DFT results

According to DFT (r2SCAN), a cobalt dopant on an yttrium site in cubic Y2O3 [Ia-3] (lowest-energy configuration for each charge state) (remark: the supercell may bias an open shell's anisotropy; not checked against measurements) has a lowest principal value of the elastic dipole (positive if it expands the crystal) (charge 0) of -14.1 eV, a middle principal value of the elastic dipole (positive if it expands the crystal) (charge 0) of -11.0 eV and a highest principal value of the elastic dipole (positive if it expands the crystal) (charge 0) of -9.1 eV.
According to DFT (r2SCAN), the complex formed by an yttrium dopant on a zirconium site and a tungsten dopant on a hafnium site in HfZrO4 [Pc] (ordered phase of the alloy, minimum-energy defect configuration at each q) (remark: the supercell may bias an open shell's anisotropy; not checked against measurements) has a lowest principal value of the elastic dipole (positive if it expands the crystal) (charge -1, Fermi level at the valence band top) of 1.7 eV, a middle principal value of the elastic dipole (positive if it expands the crystal) (charge -1, Fermi level at the valence band top) of 6.3 eV and a highest principal value of the elastic dipole (positive if it expands the crystal) (charge -1, Fermi level at the valence band top) of 9.9 eV.
According to DFT (r2SCAN), interstitial manganese in zircon-type HfSiO4 (lowest-energy state along the hop path) (remark: the supercell may bias an open shell's anisotropy; not checked against measurements) has a lowest principal value of the elastic dipole (positive if it expands the crystal) (charge +3, Fermi level at the valence band top) of 12.5 eV, a middle principal value of the elastic dipole (positive if it expands the crystal) (charge +3, Fermi level at the valence band top) of 14.4 eV and a highest principal value of the elastic dipole (positive if it expands the crystal) (charge +3, Fermi level at the valence band top) of 21.8 eV.
At the DD-r2SCAN level, the complex formed by interstitial iron and a gold substitutional in Si (lowest-energy configuration for each charge state) (remark: the spin is unsure) shows a lowest principal value of the elastic dipole (positive if it expands the crystal) (charge +1, Fermi level at the valence band top) of -1.0 eV, a middle principal value of the elastic dipole (positive if it expands the crystal) (charge +1, Fermi level at the valence band top) of 2.3 eV and a highest principal value of the elastic dipole (positive if it expands the crystal) (charge +1, Fermi level at the valence band top) of 12.0 eV.
According to DD-r2SCAN, Ga on Ge's site next to Ga on Ge's site in rutile GeO2 [P42/mnm] (in its lowest form at each charge) (remark: the supercell may bias an open shell's anisotropy; not checked against measurements) has a lowest principal value of the elastic dipole (positive if it expands the crystal) (charge -1, Fermi level at the valence band top) of 5.8 eV, a middle principal value of the elastic dipole (positive if it expands the crystal) (charge -1, Fermi level at the valence band top) of 14.2 eV and a highest principal value of the elastic dipole (positive if it expands the crystal) (charge -1, Fermi level at the valence band top) of 15.8 eV.
At the DFT (PBEsol) level, interstitial nitrogen in anatase (TiO2) (lowest-energy state along the hop path) (remark: not checked against measurements) shows a lowest principal value of the elastic dipole (positive if it expands the crystal) (charge -1, Fermi level at the valence band top) of 2.6 eV, a middle principal value of the elastic dipole (positive if it expands the crystal) (charge -1, Fermi level at the valence band top) of 4.3 eV and a highest principal value of the elastic dipole (positive if it expands the crystal) (charge -1, Fermi level at the valence band top) of 6.0 eV.
At the DFT (r2SCAN) level, the complex formed by a sulfur dopant on a phosphorus site and a magnesium dopant on a gallium site in GaP (lowest-energy configuration for each charge state) (remark: not checked against measurements) shows a lowest principal value of the elastic dipole (positive if it expands the crystal) (charge 0) of 3.3 eV, a middle principal value of the elastic dipole (positive if it expands the crystal) (charge 0) of 4.2 eV and a highest principal value of the elastic dipole (positive if it expands the crystal) (charge 0) of 4.2 eV.
According to DD-r2SCAN, Ca on Al's site next to a vacancy of O in alpha-Al2O3 [R-3c] (in its lowest form at each charge) (remark: the supercell may bias an open shell's anisotropy; not checked against measurements) has a lowest principal value of the elastic dipole (positive if it expands the crystal) (charge 0) of 9.6 eV, a middle principal value of the elastic dipole (positive if it expands the crystal) (charge 0) of 15.8 eV and a highest principal value of the elastic dipole (positive if it expands the crystal) (charge 0) of 19.9 eV.